Calculated properties

According to PBEsol, the (11-20) surface of ZrSiC2 (P63mc) (6.6 Å film) (remark: doubtful: the cells may differ in a second way, such as a distortion that only some of them made, so their differences needn't come from the stated change) has a theoretical band gap of 0.69 eV.